Simulation summary

formula  system  theory  stretched Ir-C bond length in the TS geometry (bond breaking) [angstrom]  ν_imag of the transition state (magnitude, slab frozen) [cm^-1]  Bader charge on the adsorbate in the transition state (net) [e]  ZPE correction to E_a,fwd [eV]
reaction Ir(EtCp)(CO)2* → Ir(CO)2* + (EtCp)* on Ir(111) precovered with 5.6 CO per nm²  1.61 nm² cell  rev-vdW-DF2  2.54  205  0.10  -0.08